Simulation summary

B2 FeCo (Pm-3m, #221) by DFT-PBEsol -> density of states within about 0.2 eV of the Fermi energy 0.756 states/eV per atom, spin polarisation near the Fermi level -61.77 %, maximum local spin moment 2.697 μ_B [experimental value: ordered moment = 2.8 μB (for Fe, ordered alloy, approximate, neutron diffraction and magnetization)]
InBN<sub>2</sub> (Cm, #8) by DFT-PBEsol -> density of states within about 0.2 eV of the Fermi energy 0.031 states/eV per atom
AuAg (R-3m, #166) by WC -> density of states within about 0.2 eV of the Fermi energy 0.271 states/eV per atom, mean magnitude of the group velocity on the Fermi surface 13.78 10⁵ m/s
MnP-type NiSi, -1.2% (001) biaxial strain by DFT-PBE -> density of states within about 0.2 eV of the Fermi energy 0.276 states/eV per atom
HfNbO4 (#166), ε_biax = -3% in the (0001) plane, all other strains zero by DFT-PBE -> density of states within about 0.2 eV of the Fermi energy 0.828 states/eV per atom
RuIr (P-6m2, #187), using the LiIr cell parameters by DFT-PBEsol (remark: doubtful) -> density of states within about 0.2 eV of the Fermi energy 0.913 states/eV per atom
HfZrTiN<sub>3</sub> (I4mm, #107) by DFT-PBE -> density of states within about 0.2 eV of the Fermi energy 0.346 states/eV per atom
Ga<sub>2</sub>PBr (P4/mmm, #123) by DFT-PBEsol -> density of states within about 0.2 eV of the Fermi energy 0.336 states/eV per atom, mean magnitude of the group velocity on the Fermi surface 7.520 10⁵ m/s
Ba2NbZrO6 (P4/mmm) by DFT (LDA) -> density of states within about 0.2 eV of the Fermi energy 0.228 states/eV per atom
MoW4 (C2/m) by DFT (LDA) -> density of states within about 0.2 eV of the Fermi energy 0.510 states/eV per atom
bcc Fe (Im-3m) by AM05 -> density of states within about 0.2 eV of the Fermi energy 0.939 states/eV per atom, mean magnitude of the group velocity on the Fermi surface 4.130 10⁵ m/s, spin polarisation near the Fermi level 45.79 %, polycrystalline shear modulus in the Voigt-Reuss-Hill approximation 101.0 GPa, E<sub>VRH</sub> 263.9 GPa, elastic stiffness coefficient c<sub>11</sub> 324.7 GPa [experimental value: shear modulus = 81.6 GPa (bcc), Young's modulus = 200 GPa (α), C11 = 237 GPa (α, single crystal)]
CoAg (P-6m2, #187), -2% uniaxial deformation along [11-20] by WC -> density of states within about 0.2 eV of the Fermi energy 1.125 states/eV per atom, mean magnitude of the group velocity on the Fermi surface 3.058 10⁵ m/s, spin polarisation near the Fermi level -73.96 %, maximum local spin moment 1.789 μ_B
InTe<sub>2</sub> (P-3m1, #164), +1% (001) biaxial strain by DFT-r2SCAN -> density of states within about 0.2 eV of the Fermi energy 0.549 states/eV per atom
Sn2Al (I4/mmm) by optB88-vdW -> density of states within about 0.2 eV of the Fermi energy 0.583 states/eV per atom
Li<sub>2</sub>Zn (I4/mmm, #139) by DFT-r2SCAN -> density of states within about 0.2 eV of the Fermi energy 0.364 states/eV per atom, mean magnitude of the group velocity on the Fermi surface 8.398 10⁵ m/s
ZrTi<sub>2</sub>Nb<sub>2</sub>N<sub>5</sub> (Imm2, #44) by DFT (LDA) -> density of states within about 0.2 eV of the Fermi energy 0.451 states/eV per atom
Li<sub>3</sub>Cd (Fm-3m, #225), +1.5% strain along [111], no Poisson relaxation by DFT-PBEsol (remark: doubtful: the k-mesh, or the interpolation on it, may be too coarse) -> density of states within about 0.2 eV of the Fermi energy 0.449 states/eV per atom, mean magnitude of the group velocity on the Fermi surface 7.758 10⁵ m/s
CoNiGeSi (Pmn2<sub>1</sub>, #31) by DFT (LDA) -> density of states within about 0.2 eV of the Fermi energy 0.353 states/eV per atom
beta-In<sub>2</sub>Se<sub>3</sub> by optB88-vdW (remark: doubtful) -> density of states within about 0.2 eV of the Fermi energy 0.107 states/eV per atom
L12 ZrIr<sub>3</sub> (Pm-3m, #221), ε<sub>biax</sub> = +1% in the (001) plane, all other strains zero by DFT-PBE -> density of states within about 0.2 eV of the Fermi energy 0.734 states/eV per atom, mean magnitude of the group velocity on the Fermi surface 4.857 10⁵ m/s, elastic strain energy 5.701 meV atom⁻¹, average in-plane stress (tensile positive) 5.739 GPa
HfTa<sub>3</sub>C<sub>4</sub> (Pm-3m, #221), ε<sub>biax</sub> = +3% in the (111) plane, all other strains zero by DFT-PBE -> density of states within about 0.2 eV of the Fermi energy 0.303 states/eV per atom, elastic strain energy 43.19 meV atom⁻¹, average in-plane stress (tensile positive) 18.88 GPa
BaFe2P2I2 (Immm) by DFT (LDA) (remark: doubtful) -> density of states within about 0.2 eV of the Fermi energy 0.441 states/eV per atom, spin polarisation near the Fermi level -8.81 %
Mn3Ir (P63/mmc), -2.25% uniaxial strain along [1-100] by r2SCAN+rVV10 -> density of states within about 0.2 eV of the Fermi energy 1.018 states/eV per atom, elastic strain energy 7.962 meV atom⁻¹, stress along the uniaxial loading direction (positive for tension) -10.26 GPa
TaNbN<sub>2</sub> (Pmm2, #25) by r2SCAN+rVV10 -> density of states within about 0.2 eV of the Fermi energy 0.039 states/eV per atom